DFT results

According to r²SCAN+rVV10, CePuH2Cl4 (P-6m2, No. 187) has an absolute value of the spin moment μ_S at the Ce site (SOC included) of 0.90 Bohr magnetons and an absolute value of the spin moment μ_S at the Pu site (SOC included) of 4.13 Bohr magnetons. According to r²SCAN, Ni2VS4 (Imma, No. 74) has a Ni-3d N(E_F) per eV per Ni atom of 0.35, a V-3d N(E_F) per eV per V atom of 0.59 and a S-3p N(E_F) per eV per S atom of 0.18.